Computed values

HfTaSe4, sheet by PBE => work function 4.82 eV
HfZrTi6O16 (P1) by HSE06 (remark: doubtful: the cells may differ in a second way, such as a distortion that only some of them made, so their differences needn't come from the stated change) => calculated band gap Eg 3.81 eV